Calculated properties

compound; case; theory; remark; binding energy of the occupied level numbered 7 from the HOMO, degenerate sets counted once [eV]; binding energy of the occupied level numbered 8 from the HOMO, degenerate sets counted once [eV]; binding energy of the occupied level numbered 9 from the HOMO, degenerate sets counted once [eV]; binding energy of the occupied level numbered 10 from the HOMO, degenerate sets counted once [eV]; binding energy of the occupied level numbered 11 from the HOMO, degenerate sets counted once [eV]; binding energy of the occupied level numbered 12 from the HOMO, degenerate sets counted once [eV]
gaseous Ir(OH)2; name: dihydroxoiridium; G0W0@ωB97X-D3(BJ)//ωB97X-D3(BJ); "not checked against measurements; a ground state's spin is unsure; spin-contaminated"; 12.9; 13.9; 14.2; 14.9; 17.0; 19.0
gaseous Fe(C2H4)(CO)3; name: tricarbonyl(ethylene)iron; G0W0@ωB97X-D3(BJ)//ωB97X-D3(BJ); "not checked against measurements; a ground state's spin is unsure"; 8.9; 11.2; 11.4; 13.5; 14.2; 14.4